First-principles data

Pt2Al3 (#164), freestanding 0.52-nm-thick (0001)-oriented thin film, 5 atomic planes, both surfaces ending in Al 0.97 Å above the adjacent Pt plane as cut; RPBE on rescaled r2SCAN geometries (remark: not checked against measurements); E − E_bulk per atom at 0 K 0.502 eV per atom; (E − E_bulk)/A at 0 K (A the nominal surface area) 1.28 J/m2